DFT results

Formula & Space group & Case & Functional & Electronic density of states near the Fermi level (within about 0.2 eV) [states/eV per atom] & Spin polarization P close to the Fermi level [%] & Largest local magnetic moment (spin contribution) [μ_B] \\
\hline
intermetallic Co$_{4}$PdNi & P$\bar{6}$m2 & (11$\bar{2}$0) facet, 6.3 Å thick film & DFT-PBEsol & 1.129 & -72.62 & 1.963 \\